{"formula": "Si(100)-(2×1) surface with one NH2 and one H per dimer (all NH2 on the same side of the dimer row)", "case": "etch step (*Si)2(*SiH)Si(NH2) + HCl(g) → (*Si)2(*SiH)SiCl + NH3(g) (HCl replacing NH2), 1.18 nm² cell", "xc": "r2SCAN+rVV10", "remark": "the saddle covers only a later part of the step; so low a frequency is only rough", "TS imaginary frequency (lower bound) [1/cm]": 132}
{"formula": "gas-phase ion-pair formation e⁻ + RuCp(CO)2 → Ru(CO)2⁺ + Cp⁻ + e⁻", "xc": "PBE0-D3(BJ)//ωB97X-D3(BJ)", "remark": "not checked against measurements", "minimum energy thermochemically required for the reaction at 0 K [eV]": 9.78}
{"formula": "wurtzite BeO", "sg": "P63mc", "case": "B on Be's site, charge +1, atom: Be with 4 O at 1.63 to 1.72 Å, 2.7 Å from the defect", "xc": "r2SCAN ΔSCF", "remark": "such values missed their lab check, which had only other elements", "ΔBE(Be 1s) vs. defect-free bulk [eV]": 0.81, "initial-state Be 1s binding-energy shift with respect to the pristine crystal [eV]": 0.81, "final-state term of the Be 1s CLS (referenced to the defect-free bulk) [eV]": 0.00}
{"formula": "reaction 5/2 Mo3Si(s) + Si2H6(g) → 3/2 Mo5Si3(s) + 3 H2(g)", "xc": "RPBE//rev-vdW-DF2", "remark": "not checked against measurements", "ΔE_elec of reaction [eV]": -1.63, "ΔrG at 200 °C, pi = 1 bar for every gas [eV]": -2.65, "ΔrG at 300 °C, pi = 1 bar for every gas [eV]": -2.83, "ΔrG at 400 °C, pi = 1 bar for every gas [eV]": -3.03}
{"formula": "bare a-InGaZnO4", "case": "surface Zn atom (bonded to 3 O, and to Cl of the adsorbate; 1.7 Å below the adsorbate-free surface's top heavy atom) beside intact adsorbed HfCl4, coverage 0.86 per nm²", "xc": "HSE06 ΔSCF on r2SCAN+rVV10 geometries", "remark": "its lab check passed, but had no case like this; one small patch, and a learned potential made the glass", "Zn 2p3/2 BE shift from the substrate signal [eV]": 0.60}
{"formula": "reaction MoH2Cp2* → MoHCp2* + H* on Mo(110) precovered with 6.8 O per nm²", "case": "1.75 nm² cell", "xc": "rev-vdW-DF2", "remark": "this method missed its lab check on clean surfaces' barriers", "apparent activation barrier, referenced to the gas-phase reactant [eV]": -3.57, "ΔEa,app (covered − clean), with gas-phase reference states [eV]": 0.65}
{"formula": "a-SiO2 (4.1 OH/nm²)", "case": "C atom (bonded to 3 H and Al; one of 2 alike) of intact adsorbed AlHMe2, coverage 0.69 per nm²", "xc": "r2SCAN ΔSCF on r2SCAN+rVV10 geometries", "remark": "its lab check passed, but had no case like this; one small patch, and a learned potential made the glass; the surface is metastable, as it has a lower form; at best metastable, as a reacted form is lower", "carbon 1s ionisation energy referred to the adsorbate-free surface's vacuum level after calibration against a single measured line [eV]": 288.35}
{"formula": "bixbyite In2O3", "case": "Mg atom occupying an In lattice site, charge +1, spin 1, on the In site with 6 O at a mean 2.19 Å, about C1 symmetry, nucleus: Mg with 6 O at 2.06 to 2.20 Å, part of the defect, 2.2 Å from the atom with the most spin", "xc": "PBEsol on HSE06 geometries", "remark": "a lower, rearranged state exists", "²⁵Mg nuclear quadrupole coupling constant [MHz]": 4.35, "net spin within the atom's Voronoi cell [electrons]": -0.008}
{"formula": "H-terminated Si(001)-(2×1) except at the reaction site", "case": "reaction SiH2Cl2(g) → SiH2Cl* + Cl* (dissociative adsorption; SiH2Cl goes to the Si atom and Cl to the Ga atom) at the two atoms of one dimer (bare Si and bare Ga), 2.36 nm² cell", "xc": "transition-state theory on r2SCAN+rVV10", "remark": "this method missed its lab check on barriers", "log10 of the gas-surface reaction rate in s⁻¹ per free site at a reactant gas pressure of 1 Torr and 400 °C": 1.0, "log10 of the gas-surface reaction rate in s⁻¹ per free site at a reactant gas pressure of 1 Torr and 600 °C": 1.2, "log10 of the gas-surface reaction rate in s⁻¹ per free site at a reactant gas pressure of 1 Torr and 800 °C": 1.4, "log10 of the gas-surface reaction rate in s⁻¹ per free site at a reactant gas pressure of 1 Torr and 1000 °C": 1.5, "common logarithm of the rate constant in s⁻¹ for the adsorbed reactant to cross the barrier at 400 °C": 8.9, "common logarithm of the rate constant in s⁻¹ for the adsorbed reactant to cross the barrier at 600 °C": 9.7}
{"formula": "CHCHCCCH* → CHCCCH* + CH* on Si-terminated IrSi(011) (b < a < c)", "xc": "RPBE//rev-vdW-DF2", "forward activation barrier from the adsorbed reactant [eV]": 1.87}
{"formula": "fluorosilicate glass (SiOF) with 7% F (modelled as Si36F8O68)", "case": "reaction Si-F + NH3 → Si-NH2 + HF of one molecule with one Si-F bond, at one 1.58 Å bond picked as typical, with the attacked Si bonded to F at 1.58, O at 1.60, O at 1.61 and O at 1.61 Å, and the leaving F to 1 Si, in the product", "xc": "r2SCAN+rVV10", "remark": "the glass is a bond-switching model", "Bader atomic charge Q of the attacked silicon centre [e]": 3.23, "q_Bader(N of the molecule) [e]": -1.65}
{"formula": "amorphous oxide with a metal composition of In:Ga:Zn = 2:1:2", "case": "Zn atom (neighbours O at 1.97, 2.01, 2.03 and 2.10 Å; H at 1.83 Å; nearest metal Zn at 2.85 Å; 1.83 Å from the defect) at interstitial H (charge -1; as H on metal; nearest metals Zn at 1.8 Å, In at 1.9 Å, Zn at 2.4 Å, In at 3.3 Å and Zn at 3.4 Å)", "xc": "HSE06 ΔSCF on r2SCAN geometries", "remark": "not checked against measurements; a learned potential made the glass; usually not the lowest form at this charge; without the cell's charged background, about 0.2 eV higher per unit of positive charge", "Zn 2p chemical shift in binding energy, referenced to the average of all Zn sites in the defect-free film [eV]": -0.76}
{"formula": "AlH(CH2CHCH2)* dissociation to Al(CH2CHCH2)* + H* on the CoAl(110) surface exposing both Al and Co", "xc": "rev-vdW-DF2", "remark": "this method puts whole depositions too far uphill", "reaction energy with each species adsorbed separately [eV]": -0.51}
{"formula": "clean TiN (100) facet", "case": "reaction RuCp2 → C10H9Ru* + H* (by C-H scission, with the H going to the surface's N; RuCp2 = bis(cyclopentadienyl)ruthenium) at a full inhibitor layer of trimethoxy(propyl)silane (bound by Si(nPr)(OMe)3 → SiC5H13O2* + CH3O*; 1.7 per nm²), 1.78 nm² cell", "xc": "r2SCAN+rVV10", "Bader charge of the reacting Ti atom at the transition state [e]": 1.86, "Bader charge of the reacting N atom at the transition state [e]": -1.73, "Bader charge of the reacting C atom at the transition state [e]": -0.40, "Bader charge of the reacting H atom at the transition state [e]": 0.36}
{"formula": "4H-SiC", "case": "Ti atom occupying a C lattice site, on the 2b site with 4 Si neighbours at a mean 1.88 Å", "experimental value": "SiC (4H, P63mc): defect level below the conduction band 0.12 eV (for Ti, donor), defect level below the conduction band 0.17 eV (for Ti, donor, deeper of two levels), defect level below the conduction band 0.17 eV (for Ti, acceptor, deeper of two Ti levels), defect level below the conduction band 0.17 eV (for Ti, acceptor, electron trap, one of two levels)", "xc": "HSE", "remark": "less sure for a partly filled d or f shell; the host's gap may be too narrow; this method missed its lab check", "(+/2+) thermodynamic transition level above the valence band edge [eV]": 1.53, "(+/2+) thermodynamic transition level below the conduction band edge [eV]": 1.61, "(0/+) thermodynamic transition level above the valence band edge [eV]": 2.56, "(0/+) thermodynamic transition level below the conduction band edge [eV]": 0.58, "(−/0) thermodynamic transition level above the valence band edge [eV]": 2.98, "(−/0) thermodynamic transition level below the conduction band edge [eV]": 0.16}
{"formula": "missing O atom near the interface of amorphous HfO2 with amorphous InGaZnO4", "case": "1.4 Å into the amorphous InGaZnO4 from interface 1, at a site bonded to 1 Ga + 2 Zn", "xc": "HISS", "remark": "one site in one model; includes a wider rearrangement of the stack; the carrier is trapped on other atoms nearby; not converged with the cell's size; a lower structure may be missing; the same calculation in HSE06 missed its lab check", "spacing of the (q/q−1) and (q+1/q) charge transition levels, U_eff = ε(q/q−1) − ε(q+1/q), at q = +1 [eV]": -0.83}
{"formula": "a-Al2O3 (7.2 OH/nm²)", "case": "F atom (in a molecule with no bond to the surface; bonded to S; F-S 1.55 Å; one of 2 alike) of intact adsorbed SF4, coverage 0.90 per nm²", "xc": "r2SCAN on r2SCAN+rVV10 geometries", "remark": "one small patch, and a learned potential made the glass; the surface is metastable, as it has a lower form; partly dissociated, with a bond stretched by over 18%; at best metastable, as a reacted form is lower", "initial-state Bader charge of F (no core hole) [e]": -0.66}
{"formula": "third transition state in the aqueous cleavage of the Ge-Ge bond of Ge(OH)3-GeH3 (a cluster model of germanium) by water", "case": "3 further explicit waters, in pure water, associative path; at this point: 2 H transfers", "xc": "ωB97M-V/SMD//B3LYP-D4", "intrinsic atomic orbital partial charge on the central germanium atom [e]": 1.76, "IAO atomic charge on the departing Ge atom [e]": -0.12}
{"formula": "O interstitial in amorphous In-Ga-Zn-O (In:Ga:Zn = 3:1:2)", "case": "at a site where it rests at charge 0 as a peroxide ion, with O bonded to Ga at 1.95 Å, Zn at 2.38 Å, and O bonded to Zn at 1.98 Å, In at 2.40 Å, In at 2.50 Å", "xc": "HSE", "remark": "a learned potential made the glass; not checked against measurements, and a related check on crystals missed; a single hole may be bound too weakly; one site in one model; includes a lasting rearrangement of the glass", "U_eff [eV]": -0.86}
{"formula": "diamond-cubic Ge", "sg": "Fd-3m", "case": "Au on Ge's site, net spin 1 μB at charge 0 and 0 μB at charge -1", "xc": "r2SCAN + one-dimensional multiphonon theory with HSE06 coupling", "remark": "the spin is unsure; depends on the cell's size; from an extrapolated curve; other routes probably dominate; such values missed their lab check badly, and real capture can be far faster", "electron capture cross section by direct multiphonon emission at 300 K for the defect in charge state 0 [cm²]": 5.9e-18, "direct multiphonon-emission cross section for valence-band hole capture at 300 K, q = -1 [cm²]": 7e-16}
{"formula": "gaseous Si(OMe)4", "xc": "PBE0-D3(BJ)", "d_Si-O (central atom-ligand bond) [angstrom]": 1.625, "q_IAO of the central Si [e]": 1.83, "q(Si) of the central atom from Bader analysis [e]": 3.27}
{"formula": "V_O in a-In-Ga-Zn-O (In:Ga:Zn = 1:1:4)", "case": "156-atom sample no. 5", "xc": "HSE06 + transition-state theory with r2SCAN prefactors", "remark": "a learned potential made the glass; not checked against measurements; corrected for the glass's own relaxation", "log10 of the defect diffusion coefficient in cm²/s at 100 °C, with the Fermi level at the CBM and trapping at charge 0": -20.1, "log10 of the defect diffusion coefficient in cm²/s at 200 °C, with the Fermi level at the CBM and trapping at charge 0": -16.1, "log10 of the defect diffusion coefficient in cm²/s at 300 °C, with the Fermi level at the CBM and trapping at charge 0": -13.5, "log10 of the defect diffusion coefficient in cm²/s at 400 °C, with the Fermi level at the CBM and trapping at charge 0": -11.7}
{"formula": "gas-phase reaction BiF → Bi + F", "xc": "CCSD(T)//PBE0-D3(BJ)", "remark": "not checked against measurements; spin-orbit coupling is treated only roughly", "bond dissociation energy at 298 K (as an enthalpy) [kJ mol⁻¹]": 365.1}
{"formula": "reaction Ir(MeCp)(chd)(g) → Ir(s) + chd(g) + cyclo[C(CH2)CHCHCHCH](g) + 1/2 H2(g)", "case": "chd: 1,3-cyclohexadiene", "xc": "RPBE//rev-vdW-DF2", "remark": "this method missed its lab check, putting depositions too far uphill", "ΔE_elec of reaction [eV]": 0.67, "ΔrG at 200 °C, pi = 1 bar for every gas [eV]": -0.67, "ΔrG at 300 °C, pi = 1 bar for every gas [eV]": -0.92, "ΔrG at 400 °C, pi = 1 bar for every gas [eV]": -1.16}